First-principles data

Compound & Symmetry & Functional & Remark & Energy of mixing from CrMoO6 and CrReO6 in the P21/m structure [meV/atom] \\
\hline
monoclinic Cr2ReMoO12 & Pm, No. 6 & PET-MAD-S 1.6 (machine-learned potential) & doubtful: it includes the strain energy of another functional's geometry & -1.770 \\